Task: estimate the r2SCAN meta-GGA result for the point defect As<sub>Si</sub> in CaIrO3-type MgSiO<sub>3</sub> (1-in-12 replacement).
Answer: net spin magnetic moment per cell 1 μ_B and maximum spin magnetic moment on a single atom 0.250 μ_B